DFT results

Crystal & Space group & Functional & Remark & Result \\
\hline
Na₂AlBC₂ & P6̄m2 & RPBE & - & calculated bandgap 0.00 eV \\
Ta2WN3 & P3 & MACE-MPA-0 (machine-learned potential) & without LO-TO splitting & ω_max(Γ) 479 cm⁻¹ \\